First-principles data

## LaBi(100) (Fm-3m)/Ga2AsP(100) (P-4m2) [zincblende (110)] interface
r²SCAN+rVV10 results
remark: this method failed a lab check: work of separation
interfacial work of separation: 0.718 J m⁻²

## I-42d CuGaS2(101) on Ia-3 La2O3(110)
r²SCAN+rVV10 results
interfacial work of separation: 1.13 J m⁻²
shortest interatomic distance across the interface: 1.81 angstrom
interface dipole (ID): 2.12 eV

## P212121 BaGeO3(001) on Pbam PbZrO3(011)
r²SCAN+rVV10 results
interfacial work of separation: 1.16 J m⁻²
shortest interatomic distance across the interface: 2.08 angstrom
interface dipole (ID): -1.17 eV

## InAs(100) (F-43m)/PtGeSe(010) (Pca2_1) interface
r²SCAN+rVV10 results
interfacial work of separation: 0.871 J m⁻²
shortest interatomic distance across the interface: 2.73 angstrom
interface dipole (ID): -1.09 eV

## CaZn2As2(10-11) (P-3m1)/KCuO2(110) (Cmcm) interface
r²SCAN+rVV10 results
interfacial work of separation: 0.477 J m⁻²
shortest interatomic distance across the interface: 2.04 angstrom
interface dipole (ID): 1.50 eV

## SrMg2As2(10-11) (P-3m1)/BeO(10-10) (P6_3mc) interface
r²SCAN+rVV10 results
interfacial work of separation: 0.638 J m⁻²
shortest interatomic distance across the interface: 2.21 angstrom
interface dipole (ID): 0.109 eV

## K2HgO2(110) (I4/mmm)/TiO2(101) (I4_1/amd) interface, coincidence cell 3
r²SCAN+rVV10 results
interfacial work of separation: 0.858 J m⁻²
shortest interatomic distance across the interface: 1.89 angstrom
interface dipole (ID): -2.82 eV

## Al(100) (Fm-3m)/Sb2S3(100) (Pnma) interface
r²SCAN+rVV10 results
remark: this method failed a lab check: work of separation
interfacial work of separation: 0.935 J m⁻²

## Al(111) (Fm-3m)/LaRh2(111) (Fd-3m) interface
r²SCAN+rVV10 results
interfacial work of separation: 3.68 J m⁻²
shortest interatomic distance across the interface: 2.43 angstrom
work function difference (Al minus LaRh2): 1.06 eV

## Cu2CdGeSe4(001) (I-42m)/InP(100) (F-43m) interface
r²SCAN+rVV10 results
interfacial work of separation: 1.33 J m⁻²
shortest interatomic distance across the interface: 2.24 angstrom
interface dipole (ID): -0.305 eV

## CaMg2Bi2(10-11) (P-3m1)/K2Se(110) (Fm-3m) interface, coincidence cell 2
r²SCAN+rVV10 results
interfacial work of separation: 0.666 J m⁻²
shortest interatomic distance across the interface: 2.50 angstrom
interface dipole (ID): 1.10 eV

## Be(0001) (P6_3/mmc)/Cu(100) (Fm-3m) interface, coincidence cell 3
r²SCAN+rVV10 results
interfacial work of separation: 3.47 J m⁻²
shortest interatomic distance across the interface: 2.15 angstrom
work function difference (Be minus Cu): 0.842 eV

## SrV2O6(001) (Pnma)/BaSnO3(110) (Pm-3m) interface
r²SCAN+rVV10 results
interfacial work of separation: 1.21 J m⁻²
shortest interatomic distance across the interface: 1.77 angstrom
interface dipole (ID): 0.628 eV

## TmAu(110) (Pm-3m)/Cu(110) (Fm-3m) interface, coincidence cell 2
r²SCAN+rVV10 results
interfacial work of separation: 3.20 J m⁻²
shortest interatomic distance across the interface: 2.60 angstrom
work function difference (TmAu minus Cu): -1.06 eV

## P-3m1 MgBe2N2(0001) on 4H SiC(10-10)
r²SCAN+rVV10 results
interfacial work of separation: 2.70 J m⁻²
shortest interatomic distance across the interface: 1.66 angstrom
interface dipole (ID): -2.47 eV

## K3Sb(0001) (P6_3/mmc)/CdS(110) (F-43m) interface
r²SCAN+rVV10 results
interfacial work of separation: 0.598 J m⁻²
shortest interatomic distance across the interface: 2.76 angstrom
interface dipole (ID): -2.08 eV